## RhLa2CaBa [P4/mmm]
r2SCAN results
wavelength of the dip in reflectivity: 390 nm
dip reflectivity R_dip: 43 %

## Zn2Au2MgSr [P-3m1]
r2SCAN results
wavelength of the dip in reflectivity: 460 nm
dip reflectivity R_dip: 39 %

## Rh5TiSc2Si2 [P4/mbm]
r2SCAN results
wavelength of the dip in reflectivity: 580 nm
dip reflectivity R_dip: 47 %

## GaFe5 [Cmmm]
r2SCAN results
wavelength of the dip in reflectivity: 390 nm
dip reflectivity R_dip: 49 %

## SrAu2Zn6 [P4/mmm]
r2SCAN results
wavelength of the dip in reflectivity: 700 nm
dip reflectivity R_dip: 64 %

## Sc3YLa3Se8 [R-3m]
r2SCAN+rVV10 results
wavelength of the dip in reflectivity: 550 nm
dip reflectivity R_dip: 9 %

## MnCo3 [P4/mmm]
r2SCAN results
wavelength of the dip in reflectivity: 430 nm
dip reflectivity R_dip: 53 %

## TaNb5 [Cmmm]
r2SCAN results
wavelength of the dip in reflectivity: 600 nm
dip reflectivity R_dip: 50 %